Simulation summary

Compound & Symmetry & Functional & Volume [Å³/atom] \\
\hline
YAuS$_2$ & R$\bar{3}$m & GGA-PBEsol & 26.0 \\
SnSi$_3$ & P3m1 & r²SCAN & 23.5 \\